Simulation summary

[vdW-DF2] MgSnO3 (Pca21) (remark: doubtful: it includes the strain energy of another functional's geometry): enthalpy of formation = -2.11 eV/atom
[DFT-PBEsol] SnGeSi6 (P-42m): enthalpy of formation = 0.07 eV/atom